DFT results

Compound  System  Method  Remark  Result
amorphous Ta2O5  Y on Ta's site, mean over sites  HSE06  this method missed its lab check; a learned potential made the glass; only 1 of 6 sites gave a value  vertical level above valence band (charge -2 to -1) 0.20 eV; vertical level below conduction band (charge -2 to -1) 4.69 eV
amorphous InGaZnO4  Ag on In's site, mean over sites  HSE06  this method missed its lab check; a learned potential made the glass  vertical level above valence band (charge +1 to 0) 1.65 eV; vertical level below conduction band (charge +1 to 0) 1.00 eV; vertical level above valence band (charge -1 to 0) 0.37 eV; vertical level below conduction band (charge -1 to 0) 2.32 eV; vertical level above valence band (charge -2 to -1) 0.83 eV; vertical level below conduction band (charge -2 to -1) 1.86 eV
melt-quenched amorphous ZrO2  B(Zr), site average  HSE06  this method missed its lab check; a learned potential made the glass; only 1 of 6 sites gave a value  vertical level above valence band (charge 0 to -1) 2.61 eV; vertical level below conduction band (charge 0 to -1) 2.36 eV
melt-quenched amorphous Al2O3  As(O), site average  HSE06  this method missed its lab check; a learned potential made the glass; often inside a band  vertical level above valence band (charge +1 to 0) 5.41 eV; vertical level below conduction band (charge +1 to 0) 0.06 eV
melt-quenched amorphous TiO2  Mo(Ti), site average  HSE06  this method missed its lab check; a learned potential made the glass; only 1 of 6 sites gave a value  vertical level above valence band (charge +1 to 0) 4.04 eV; vertical level below conduction band (charge +1 to 0) 0.23 eV
melt-quenched amorphous HfO2  P(O), site average  HSE06  this method missed its lab check; a learned potential made the glass  vertical level above valence band (charge 0 to +1) 2.45 eV; vertical level below conduction band (charge 0 to +1) 3.16 eV; vertical level above valence band (charge 0 to -1) 4.68 eV; vertical level below conduction band (charge 0 to -1) 0.94 eV; vertical level above valence band (charge -1 to 0) 1.67 eV; vertical level below conduction band (charge -1 to 0) 3.95 eV
melt-quenched amorphous La2Si2O7  C(O), site average  HSE06  this method missed its lab check; a learned potential made the glass  vertical level above valence band (charge 0 to +1) 1.24 eV; vertical level below conduction band (charge 0 to +1) 4.59 eV; vertical level above valence band (charge -1 to 0) 1.50 eV; vertical level below conduction band (charge -1 to 0) 4.33 eV; vertical level above valence band (charge -1 to -2) 4.93 eV; vertical level below conduction band (charge -1 to -2) 0.90 eV
melt-quenched amorphous GeO2  Rh(Ge), site average  HSE06  this method missed its lab check; a learned potential made the glass; often inside a band  vertical level above valence band (charge -1 to -2) 6.31 eV; vertical level below conduction band (charge -1 to -2) -1.12 eV
melt-quenched amorphous Zr2Al2O7  C(Al), site average  HSE06  this method missed its lab check; a learned potential made the glass; only 3 of 6 sites gave a value  vertical level above valence band (charge -1 to 0) 0.64 eV; vertical level below conduction band (charge -1 to 0) 4.71 eV
melt-quenched amorphous SiO2  C(Si), site average  HSE06  this method missed its lab check; a learned potential made the glass; HSE06 spreads holes too much in silica; often inside a band  vertical level above valence band (charge -1 to -2) 9.06 eV; vertical level below conduction band (charge -1 to -2) -1.56 eV
amorphous Ga2O3  Pt on Ga's site, mean over sites  HSE06  this method missed its lab check; a learned potential made the glass  vertical level above valence band (charge -3 to -2) 2.37 eV; vertical level below conduction band (charge -3 to -2) 1.38 eV
melt-quenched amorphous Si3N4  Bi(Si), site average  HSE06  this method missed its lab check in oxides; a learned potential made the glass; only 1 of 6 sites gave a value  vertical level above valence band (charge -1 to -2) 4.77 eV; vertical level below conduction band (charge -1 to -2) -0.33 eV